formula	symmetry	system	theory	remark	thin-film resistivity at 295 K and 5 nm thickness [uOhm cm]	thin-film resistivity at 295 K and 10 nm thickness [uOhm cm]	thin-film resistivity at 295 K and 20 nm thickness [uOhm cm]
B3Ru2	P63/mmc	(10-10) single crystal, in-plane transport perpendicular to [-12-10], fully diffuse surface scattering (p = 0)	r2SCAN + a Boltzmann size-effect model	not checked against measurements; its bulk resistivity comes from a calculation that missed its lab check	14.1	11.6	9.99
Li2IrIn	F-43m	(110) top surface, current along [1-10], single crystal with fully diffuse surfaces	r2SCAN + a Boltzmann size-effect model	not checked against measurements; its bulk resistivity comes from a calculation that missed its lab check	14.5	11.3	9.47